First-principles data

formula	symmetry	case	method	remark	result	observed
manganese monoxide	#186	-	DFT (PBEsol)	-	optical reflectivity at a wavelength of 589 nm 11.94 %; optical constant n at 589 nm 1.832; extinction coefficient at 589 nm 0.550; optical constant n at 193 nm 2.186; extinction coefficient at 193 nm 1.685	MnO (manganosite, Fm-3m): refractive index = 2.19 (at 589 nm)
NbZrAl4	#216	-	DFT (PBEsol)	-	optical reflectivity at a wavelength of 589 nm 51.03 %; optical constant n at 589 nm 3.843; extinction coefficient at 589 nm 2.817; optical constant n at 193 nm 1.293; extinction coefficient at 193 nm 2.739	-
TaCo3	I4/mmm	-	DFT (PBEsol)	-	optical reflectivity at a wavelength of 589 nm 61.85 %; optical constant n at 589 nm 4.662; extinction coefficient at 589 nm 4.102; optical constant n at 193 nm 1.133; extinction coefficient at 193 nm 2.562	-
TaCu3	#59	-	BEEF-vdW	-	optical reflectivity at a wavelength of 589 nm 57.81 %; optical constant n at 589 nm 3.392; extinction coefficient at 589 nm 3.588; optical constant n at 193 nm 1.583; extinction coefficient at 193 nm 2.127	-
Au3Al	#139	-	r2SCAN meta-GGA	doubtful: two programs disagree under PBEsol	optical reflectivity at a wavelength of 589 nm 67.94 %; extinction coefficient at 589 nm 3.917; optical constant n at 193 nm 1.628	-
SrPdNiBiSb	#129	-	SG4	-	optical reflectivity at a wavelength of 589 nm 39.03 %; optical constant n at 589 nm 1.820; extinction coefficient at 589 nm 1.997; optical constant n at 193 nm 1.378; extinction coefficient at 193 nm 1.962	-
AuGaS2	#122	-	DFT (PBEsol)	-	optical reflectivity at a wavelength of 589 nm 34.12 %; optical constant n at 193 nm 1.986	-
Cr4NiGaC2	#187	uniaxial strain ∥ [11-20]: -0.75%	r2SCAN meta-GGA	-	optical reflectivity at a wavelength of 589 nm 58.50 %; optical constant n at 589 nm 3.353; extinction coefficient at 589 nm 3.656; optical constant n at 193 nm 1.911; extinction coefficient at 193 nm 2.918	-
Pd4Ge	#125	keeping the Au4Ge lattice	r2SCAN meta-GGA	-	optical reflectivity at a wavelength of 589 nm 56.32 %; optical constant n at 589 nm 2.486; extinction coefficient at 589 nm 3.258; optical constant n at 193 nm 1.014; extinction coefficient at 193 nm 1.541	-
Co2FePtNi2	#99	-	MS1	-	optical reflectivity at a wavelength of 589 nm 65.36 %; optical constant n at 589 nm 2.933; extinction coefficient at 589 nm 4.289; optical constant n at 193 nm 1.319; extinction coefficient at 193 nm 1.762	-
Pb3SnSe3Te	#38	-1% biaxial strain parallel to (001)	r2SCAN meta-GGA	-	optical reflectivity at a wavelength of 589 nm 57.17 %; optical constant n at 589 nm 5.872; extinction coefficient at 589 nm 2.760; optical constant n at 193 nm 0.900; extinction coefficient at 193 nm 1.372	-
AuCu2GaS4	I-42m	-1% biaxial strain in the (001) plane	r2SCAN meta-GGA	-	optical reflectivity at a wavelength of 589 nm 2.324 %; optical constant n at 589 nm 1.084; extinction coefficient at 589 nm 0.310; optical constant n at 193 nm 2.142; extinction coefficient at 193 nm 1.427	-